Calculated properties

Task: estimate the MACE-MPA-0 (machine-learned potential) result for cubic YLu₃Ni₄Sb₄ (space group P4̄3m, No. 215) (3 GPa).
Answer: volume 20.2 Å³ per atom

Task: estimate the HSE06 result for an atomically thin sheet of Pt₃S₃Te₂Se (biaxial strain ε∥ = +2%) (remark: doubtful).
Answer: electron affinity 3.71 eV